Calculated properties

RaCl<sub>2</sub>·H<sub>2</sub>O (Pnma, no. 62) / r2SCAN / formation energy from the elements: -1.97 eV per atom
Ga<sub>3</sub>Ru<sub>2</sub>Sr (Cmcm, no. 63) / r2SCAN / formation energy from the elements: -0.42 eV per atom
Sc2AlSi2 (C2/m) / r2SCAN / formation energy from the elements: -0.67 eV per atom
C<sub>34</sub>H<sub>32</sub>N<sub>2</sub>S<sub>2</sub> (P-1, no. 2) / r²SCAN+rVV10 / formation energy from the elements: 0.04 eV per atom
Ba<sub>3</sub>BiO<sub>9</sub>Zr<sub>2</sub> (P-3m1, no. 164) / r2SCAN / formation energy from the elements: -3.01 eV per atom
BaO<sub>6</sub>RuTi (P312, no. 149) / r2SCAN / formation energy from the elements: -2.28 eV per atom
InNY<sub>2</sub> (P6<sub>3</sub>/mmc, no. 194) / r2SCAN / formation energy from the elements: -1.20 eV per atom
Cl<sub>6</sub>Co<sub>2</sub>LiNa (C2/c, no. 15) / r²SCAN+U+rVV10 / formation energy from the elements: -1.42 eV per atom
Ag<sub>6</sub>Al<sub>6</sub>Sr (Immm, no. 71) / r2SCAN / formation energy from the elements: -0.15 eV per atom
SrCa3Si4 (Pmm2) / r2SCAN / formation energy from the elements: -0.58 eV per atom
Cl<sub>6</sub>CsLaNa<sub>2</sub> (R3, no. 146) / r²SCAN+rVV10 / formation energy from the elements: -2.43 eV per atom
Au<sub>5</sub>BaSi<sub>2</sub> (Immm, no. 71) / r2SCAN / formation energy from the elements: -0.37 eV per atom
F<sub>8</sub>NaZr<sub>2</sub> (C2/m, no. 12) / r2SCAN / formation energy from the elements: -3.75 eV per atom
C<sub>13</sub>H<sub>21</sub>NO<sub>2</sub> (P-1, no. 2) / r²SCAN+rVV10 / formation energy from the elements: -0.25 eV per atom
AlGa<sub>2</sub>Sc<sub>6</sub> (P-62m, no. 189) / r2SCAN / formation energy from the elements: -0.44 eV per atom
Ca<sub>2</sub>O<sub>6</sub>PtZn (P2<sub>1</sub>/c, no. 14) / r2SCAN / formation energy from the elements: -1.82 eV per atom